First-principles data

When PdNSe<sub>2</sub>F<sub>6</sub> (space group Cmmm) is calculated with HSE06+D3(BJ), the theoretical band gap is 0.00 eV.
We ran HSE03+SOC on perfluoronaphthalene (C<sub>10</sub>F<sub>8</sub>) and found that its theoretical band gap is 3.84 eV.
We ran r2SCAN on Rh<sub>4</sub>Co (space group I4/m) and found that its theoretical band gap is 0.00 eV.
We ran HISS on CS<sub>2</sub> (space group P4<sub>2</sub>/mnm) (at 1 GPa) and found that its theoretical band gap is 3.68 eV.